Simulation summary

GaAl2B2N5 [Cm], under +1.8% shear between [001] and [010]
functional: HSE06 hybrid DFT
remark: without LO-TO splitting
highest zone-center phonon frequency: 1028 cm-1

Cd2Hg2SeTe3 [P3m1]
functional: r2SCAN meta-GGA
remark: without LO-TO splitting
highest zone-center phonon frequency: 178 cm-1

CaMg2Bi2 [P-3m1], +1.5% biaxial strain parallel to (0001)
functional: r2SCAN meta-GGA
remark: without LO-TO splitting
highest zone-center phonon frequency: 238 cm-1

AsSeCl [P3m1], +3% biaxial strain in the (0001) plane, other dimensions held
functional: vdW-DF-C09
remark: without LO-TO splitting
highest zone-center phonon frequency: 266 cm-1

Ta2Si [I4/mcm], +2.4% biaxial strain parallel to (110)
functional: DFT (PBEsol)
remark: without LO-TO splitting
highest zone-center phonon frequency: 419 cm-1

BaPdZn2Ga [Imm2], 2 GPa
functional: r2SCAN meta-GGA
remark: without LO-TO splitting
highest zone-center phonon frequency: 199 cm-1

BaCaZn2Pb2 [P-3m1]
functional: DFT (PBEsol)
remark: without LO-TO splitting
highest zone-center phonon frequency: 186 cm-1

AgGa2AsTe2 [I-4m2]
functional: r2SCAN meta-GGA
remark: without LO-TO splitting
highest zone-center phonon frequency: 248 cm-1

AgHg2GaS4 [I-42m]
functional: PET-OMat-S (machine-learned potential)
remark: without LO-TO splitting
highest zone-center phonon frequency: 309 cm-1

Zr2Cu4ZnAl [P-3m1]
functional: DFT (PBEsol)
remark: without LO-TO splitting
highest zone-center phonon frequency: 323 cm-1

InAl2GaAs2Sb2 [Pm], +0.75% biaxial strain in the (010) plane
functional: r2SCAN meta-GGA
remark: without LO-TO splitting
highest zone-center phonon frequency: 347 cm-1

BaSrCoNiO6 [F-43m]
functional: r2SCAN meta-GGA
remark: doubtful; without LO-TO splitting
highest zone-center phonon frequency: 469 cm-1